{"formula": "AgAs2", "sg": "P21/c", "case": "(001) surface, 11.6 Å film", "xc": "HSE06", "computed smallest direct gap [eV]": 0.732}
{"formula": "CsPSSe2", "sg": "Immm", "case": "(110) surface, 5.7 Å film", "xc": "HSE06", "computed smallest direct gap [eV]": 2.729}
{"formula": "BaB6(311)", "sg": "Pm-3m", "case": "5.1 Å film", "xc": "HSE12s", "computed smallest direct gap [eV]": 0.402}
{"formula": "GeI2", "sg": "P-3m1", "case": "nanosheet, 2 layers", "xc": "LDA", "computed smallest direct gap [eV]": 2.100}